{"formula": "CuAuMg₆Zn₄", "sg": "Imm2, orthorhombic", "xc": "SOGGA", "remark": "doubtful: the cell and its end members may not have kept one structure", "alloy formation enthalpy from the Amm2 parent compounds AuMg₃Zn₂ and CuMg₃Zn₂ [meV atom⁻¹]": 3.890}